Task: estimate the LAK on r2SCAN geometries result for an In atom (bonded to 5 O; 3.86 Å from the defect) at an O vacancy holding one H (charge +1; as H on metal; the missing O was bonded to 3 In and 1 Zn; nearest metals Zn at 1.8 Å, In at 2.2 Å, In at 2.3 Å, In at 2.5 Å and In at 3.6 Å) in a-In–Ga–Zn–O with cation ratio In:Ga:Zn = 5:1:3 (remark: such values missed their lab check, which had only other elements; a learned potential made the glass).
Answer: quadrupole coupling C_Q of ¹¹⁵In 184 MHz

Q: What does PBEsol give for AlN (wurtzite), In content 8.33% of cation sites ((0001) layer biaxially strained by -3%, one quasi-random Al44In4N48 structure, one polar domain) (remark: not checked against measurements)?
A: The elastic constant C11 is 408 GPa, the elastic constant C12 is 174 GPa, the elastic constant C13 is 112 GPa, the elastic constant C33 is 426 GPa and the elastic constant C44 is 90 GPa.

Task: estimate the HSE06 on r2SCAN+rVV10 geometries result for antipolar orthorhombic (Pbca) HfO2 with Gd on 3.12% of the cation sites, Sc on 3.12% of the cation sites and compensating vacancies on 1.56% of the O sites (stress-free, one quasi-random Hf30GdScO63 cell) (remark: not checked against measurements; 4f levels left out).
Answer: highest filled level relative to the polar Pca21 phase's (aligned at the anions) -0.12 eV and lowest empty level relative to the polar Pca21 phase's (aligned at the anions) 0.31 eV

Task: estimate the harmonic transition-state theory on RPBE//rev-vdW-DF2 result for the elementary step Al(CH3)2* → Al(CH3)* + CH3* on IrAl(110) with mixed Al/Ir termination.
Answer: log10 of the forward rate constant in s⁻¹ (200 °C) 10.2, log10 of the forward rate constant in s⁻¹ (300 °C) 10.7, log10 of the forward rate constant in s⁻¹ (400 °C) 11.0 and log10 of the backward rate constant in s⁻¹ (300 °C, per site at unit coverages) 5.6

Q: What does PBEsol give for the step along [1-10] on the (110) surface of Ta (#229) (vicinal model: unreconstructed (3 3 -2), single-height steps, terrace width = 4.9 Å) (remark: such dipoles came out smaller than the few measured ones)?
A: The step dipole moment per period (positive if it lowers the work function) is 0.547 D.

Q: What does r2SCAN give for interstitial Cl in amorphous In-Zn oxide (In:Zn = 1:5) (charge -1, as a chloride ion, with Cl bonded to Zn at 2.29 Å, In at 2.73 Å) (remark: a learned potential made the glass)?
A: The highest harmonic wavenumber of the defect's atoms, with the host held is 238 cm-1 and the Bader charge of that Cl is -0.67 e.

Q: What does PBEsol give for substitutional Si_Al in the a-Al2O3-based stack between Mo(110) electrodes, O excess 6.2 nm⁻² (2.9 Å from the outermost electrode plane at interface 1, site bonded to 5 O, 8.9×10¹³ cm⁻²) (remark: one site in one model; includes another atom's leaving its site; includes a wider rearrangement of the stack; only its sign was checked against measurements)?
A: The shift of the electron barrier (positive if the effective work function rises) is -0.25 eV.

Task: estimate the RPBE//rev-vdW-DF2 result for CH3O(ads) on Mo5Si3(110) with Si termination (remark: the same calculation in rev-vdW-DF2 missed its lab check).
Answer: formation energy (against CH4(g), H2O(g) and H2(g)) 0.68 eV

Q: What does rev-vdW-DF2//r2SCAN+rVV10 give for MoCl5 adsorbed on clean NiAl(110) (0.92 nm² periodic slab model) (remark: not checked against measurements)?
A: The molecular adsorption energy (negative if bound) is -3.08 eV.

Task: estimate the r2SCAN+rVV10 result for hydroxylated bixbyite In2O3(111), with 3.4 bridging OH per nm², after adsorbing 3.4 HF per nm² (1.78 nm² cell) (remark: a rebuilt layer, which a real surface needn't reach; from a provisional projection).
Answer: mean F-In ICOHP (added F bonded to 1 In) -4.56 eV and mean F-In bond order ICOBI (added F bonded to 1 In) 0.45

Task: estimate the RPBE on rescaled r2SCAN geometries result for the Ti-Ti pair (Ti on Al's site) in Cu-Al compound CuAl2 (#140) (structure: θ phase, supercell size: 96 sites) (remark: not checked against measurements; may not be converged with the k-mesh; only an order of magnitude, with no vibrational entropy).
Answer: log10 of the equilibrium pairing constant (the pairs' concentration over the product of the lone atoms', all per host atom, in dilute solution at 100 °C) 2.0 and log10 of the equilibrium pairing constant (the pairs' concentration over the product of the lone atoms', all per host atom, in dilute solution at 400 °C) 1.4

Q: What does r2SCAN+rVV10 give for Au_3/θ-TaN(0001) with 1 ML NH occupying the next N sites (lowest-energy structure found, unreacted with the surface) (remark: this method missed its lab check; the program warned about an electronic state; the slab's magnetism may be an artefact; an idealized termination)?
A: The binding energy per atom against isolated adatoms (positive if bound) is 0.86 eV, the energy to detach one atom as an isolated adatom is 1.32 eV, the energy per atom relative to the bulk metal is 1.64 eV and the binding energy per atom against free atoms (positive if bound) is 2.18 eV.

Q: What does r2SCAN give for interstitial C at the intrinsic stacking fault on (111) in Cu (#225)?
A: The Bader charge of C (on the lowest site in the fault) is -1.00 e, the distance from C to its nearest atom (on the lowest site in the fault) is 1.908 Å, the Bader charge of C (far from the fault) is -1.01 e, the distance from C to its nearest atom (far from the fault) is 1.905 Å and the relaxation volume (far from the fault) is 9.6 Å³.

Task: estimate the PBE0-D3(BJ)//ωB97X-D3(BJ) result for bond scission in a free AlH2(OH2) molecule to form AlH2 and H2O (remark: not checked against measurements).
Answer: bond dissociation energy at 0 K 0.63 eV

Task: estimate the HSE06 result for Si on O's site in monoclinic HfO2 (P21/c) (on the 4e site with 3 Hf + 1 O neighbours at a mean 2.19 Å) (remark: a charge may not be stable; the host's gap may be too narrow).
Answer: transition level above valence band (-2/-3) 5.46 eV, transition level below conduction band (-2/-3) 0.23 eV, transition level above valence band (-3/-4) 5.59 eV and transition level below conduction band (-3/-4) 0.09 eV

Task: estimate the r2SCAN+rVV10 result for a fully strained (unrelaxed in-plane) epitaxial Ta layer on Al(110) (remark: this method missed its lab check on wetting).
Answer: energy per atom to add monolayer 1 from the unstrained bulk metal (negative if it wets) 1.24 eV, energy per atom to add monolayer 2 from the unstrained bulk metal -0.03 eV, energy per atom to add monolayer 3 from the unstrained bulk metal 0.31 eV, change in surface energy from the first monolayer, against the bulk metal 1.77 J/m², binding energy per atom of the first monolayer against free atoms (positive if bound) 7.06 eV and energy per atom to bury the first monolayer under the substrate's top layer -1.61 eV

Task: estimate the r2SCAN ΔSCF on HSE06 geometries result for a Si atom (bonded to 2 O at 1.65 to 1.66 Å, 1 N at 1.78 Å and 1 Si at 2.43 Å; 1.5 Å from the defect's centre; 2.4 Å into the amorphous SiO2 from the interface at the Si face (0001) of 4H-SiC) at an O vacancy (charge 0; 2.0 Å into the amorphous SiO2 from the interface at the Si face (0001) of 4H-SiC) in a stack of nitrided SiO2 on the 4H-SiC{0001} faces (remark: atoms' shifts narrowly missed their lab check; one small model of the interface; the frozen core made Si's shifts 12% too large in test molecules; includes this model's interface dipole).
Answer: core-level Si 2p binding-energy shift (relative to the mean line inside the 4H-SiC without the defect) 1.39 eV

Q: What does transition-state theory on r2SCAN+rVV10 give for bis(dimethylamino)dimethylsilane adsorbed on a-Si3N4 with 4.3 NH2/nm² and 4.3 NH/nm² (1.16 nm² surface unit cell, gas-phase pressure of 10 Pa) (remark: not checked against measurements; one patch of a glass that a learned potential made; the slab has a lower form)?
A: The log10 of the equilibrium fractional coverage by the intact molecule, ignoring reactions (250 °C) is -7.8.

Q: What does r2SCAN with half a core hole give for an O atom (neighbours Ga at 1.91 Å (which has 3 O), Zn at 2.02 Å (4 O), Zn at 2.07 Å (4 O), Zn at 2.08 Å (4 O); 2.74 Å from the defect) at an O vacancy (charge 0; the missing O was bonded to 2 Ga and 1 Zn; nearest metals Ga at 1.4 Å, Ga at 1.5 Å, Zn at 2.8 Å, In at 2.9 Å and In at 3.4 Å) in amorphous InGaZnO4 (remark: such values missed their lab check; a learned potential made the glass; includes a lasting rearrangement of the glass)?
A: The shift of the onset of the O K-edge absorption (relative to the same atom without the defect) is -0.55 eV and the shift of the centroid of the O K-edge absorption (relative to the same atom without the defect) is -0.22 eV.

Q: What does PBEsol give for Cu_5 on NH-terminated TiN(111), NH filling every site of the next N layer (non-reacted adsorption configuration) (remark: the same calculation in r2SCAN+rVV10 missed its lab check; a lower flat form between the capping groups may have been missed; an idealized termination)?
A: The energy of the heaped or upright form less the flat-lying form is -1.84 eV.

Q: What does HSE06 give for a Ge dangling bond (backed by two O and one Ge) with added F near the interface of GeO2 on Ge(001) (model 2) (1.2 Å into the amorphous GeO2 from interface 1) (remark: one site in one model; the site was built around H, so may be tight; a lower structure may be missing; not checked against measurements)?
A: The binding energy (positive if bound) relative to a free F atom (charge 0 before and after) is 4.96 eV, the binding energy (positive if bound) relative to a free F atom (Fermi level at the VBM of Ge) is 4.35 eV, the binding energy (positive if bound) relative to a free F atom (Fermi level at mid-gap of Ge) is 4.68 eV and the binding energy (positive if bound) relative to a free F atom (Fermi level at the CBM of Ge) is 4.68 eV.

Task: estimate the HSE06-D3(BJ)//r2SCAN+rVV10 result for the etch step *AlF + HF(g) → *AlF-F + H (on 1 O) (HF splitting its H-F bond) on amorphous Al2O3 with 7.2 F per nm² (at a site with one Al that starts bonded to F at 1.78, O at 1.80, O at 1.88, O at 1.88 and O at 1.88 Å, 1.11 nm² cell) (remark: not checked against measurements; one patch of a glass that a learned potential made; one site of one small amorphous model; the surface is metastable, as it has a lower form).
Answer: adsorption energy before reaction (negative if bound) -0.90 eV

Task: estimate the r2SCAN with HSE06 band edges result for bismuth incorporated on the silicon sublattice in low quartz (O2Si) (best-case growth conditions for incorporation, μ_Bi = -1.9 eV and μ_Si = -6.86 eV with the elemental standard states as zero) (remark: not converged with the cell's size; not checked against measurements).
Answer: formation energy with Fermi level at valence band top (charge +1) 1.29 eV, formation energy with Fermi level at valence band top (charge -1) 6.59 eV, formation energy with Fermi level at valence band top (charge -2) 14.45 eV and formation energy with Fermi level in mid gap 2.69 eV

Q: What does r2SCAN+rVV10 give for Hf(MeCp)2Me(OMe) adsorbed on bare α-MoO3(010) (coverage 0.77 per nm², reacted: split into HfC13H17O (on O) and CH3 (on O), 1 Hf-C bond opened) (remark: not checked against measurements; electrons probably enter the slab's conduction band, so it's sensitive to the cell and method; other products may be lower)?
A: The reactive adsorption energy from the gas (negative if exothermic) is -1.83 eV.